DFT results

## Ba₅Nb₂O₉ (I4/mmm)
r²SCAN results
modulus of rigidity: 59 GPa
modulus of elasticity: 151 GPa